Simulation summary

In12IrLa4 (Im-3m, #229) | r²SCAN | net spin moment 0.0 Bohr magnetons per atom
Co2MnNb (Fm-3m, #225), (110) surface | r²SCAN | surface energy σ 2.6 J/m2
celestine (strontium sulfate) | r²SCAN | ΔHf -2.4 eV atom⁻¹; vs observed: formation enthalpy = -1444.7 kJ/mol (298 K)
BiCuI4 (P4122) | r²SCAN | net spin moment 0.0 Bohr magnetons per atom
Zr2YLaS6 (P2_1/m, #11) | r²SCAN | calculated energy gap 0.0 eV
scandium aluminate (C2/m, #12), (100) surface | the study of adsorption in HSE06+D4 (starting from r²SCAN's structures) | ΔE_ads of F (HSE06-D4) 2.33 eV
Pt2Sb (Pnma, #62), (111) surface | r²SCAN | work function Φ 4.6 eV
quartz-type germania | r²SCAN | ρ 4.26 g/cc | formation energy ΔEcp relative to the most competing phases 58 meV per atom | cohesive energy Ec 4.95 eV atom⁻¹; vs observed: density = 4.228 g/cm³ (α-quartz type, 298 K), cohesive energy = 4.9094 eV per atom (hexagonal, 0 K)
TaMgN2 (I4_1/amd, #141) | r²SCAN | shear modulus of elasticity 193 GPa | elastic modulus 464 GPa
Nb38RuO39 (Pmmm, #47) | r²SCAN | ρ 7.27 g/cc | formation energy ΔEcp relative to the most competing phases 34 meV per atom | cohesive energy Ec 6.82 eV atom⁻¹ | total DOS at the Fermi energy 0.37 per eV per atom
Ca2MnGaO5 (Ima2), neutral O vacancy, O-rich | r²SCAN | formation energy E_f 4.1 eV
In3Sc8Ca3S16 (P6_3/mmc, #194) | r²SCAN+rVV10 | ρ 3.33 g/cc | formation energy ΔEcp relative to the most competing phases 49 meV per atom | cohesive energy Ec 5.23 eV atom⁻¹ | total DOS at the Fermi energy 0.20 per eV per atom